Simulation summary

Compound, Case, Functional, Remark, "Median permeation activation energy EP (5 cells, maximum along the most favorable pathway through the glass, measured from the free gas) [eV]", "ZPE-corrected permeation barrier (highest point on the lowest-barrier path through the glass, relative to the free gas, median of 5 cells) [eV]", "Median diffusion barrier over 5 cells (highest point on the lowest-barrier path through the glass, relative to the lowest-energy site) [eV]", "Diffusion barrier height ΔE‡ + ΔZPE (highest point of the easiest path through the glass minus the lowest site, median of 5 cells) [eV]"
amorphous SiO2 of low density, one Ne atom, r2SCAN+rVV10, "not checked against measurements; the glass is a bond-switching model; in some cells the barrier is only a lower bound for its path, or a lower path may be missing, or the top is approximate, as no saddle converged", -0.07, -0.07, 0.06, 0.06